DFT results

At the DFT-r2SCAN level, CaPtZn2 [Pnma] shows a volume of 19.0 Å3/atom.

At the DFT-r2SCAN level, Sr8CdMn3Ge8O4S24 [I-4] shows a shear modulus of 20 GPa and a Young's modulus (Y) of 52 GPa.

At the DFT-r2SCAN level, CeIrCu [Imma] shows an E_form of -0.54 eV per atom.

At the RPBE level, Ta4NbOs3 [Pmmm] (remark: −0.95 eV on another face) shows a ΔE_H (RPBE) of -0.71 eV.

According to DFT-r2SCAN, monoclinic zirconium dioxide (gap: HSE06, wavelength: 589, thickness: 500) has a computed Kane parameter E_p for the transition across the lowest direct bandgap of 0.54 eV.

According to r2SCAN+U, Cr5O12 [Pbcn] has a calculated density of 3.71 g/cm^3 and an E_compound − E_competing phases of 15 meV/atom.

According to DFT-HSE06, Rb3PbF6 [P2_1/c] has an E_form of -2.54 eV per atom.

At the optB86b-vdW level, Ge7RuF32 [I-43m] shows a net magnetization of 0.00 μ_B/atom.

At the DFT-r2SCAN level, the (001) surface of TiMoN2 [Pmmn] (remark: on (001), with the saddle 0.18 eV below the gas) shows a ΔE‡_diss from H2O(g) (r²SCAN) of 0.00 eV.

According to DFT-HSE06, CuCrHfSe4 [Imma] has a computed direct band gap of 0.73 eV.

At the DFT-r2SCAN level, the (100) surface plane of TiSnO4 [P-42_1m] shows a surface formation energy of 1.15 J/m².

According to DFT-r2SCAN, a neutral C monovacancy (VC) in ThZrC2 [R-3m] (μ_C at the C-rich limit) has a formation energy of -0.03 eV.

According to DFT-r2SCAN, the (101) surface of MgTi2N3 [Pnma] has a surface formation energy of 1.52 J/m².

According to DFT-r2SCAN, CsCdInTe3 [Cmcm] has a net magnetization of 0.00 μ_B/atom.

At the DFT-r2SCAN level, the (100) surface plane of MgPt7(SO4)8 [P-1] shows a surface formation energy of 0.60 J/m².

According to DFT-r2SCAN, UAl4 [Imma] has a largest site-resolved magnetic moment of 2.38 Bohr magnetons, a spontaneous magnetization of 0.00 T, a magnitude of the spin polarization at the Fermi level of 0.00 % and a ferromagnetic stabilization energy relative to the lowest competing magnetic order of -89 meV per magnetic atom.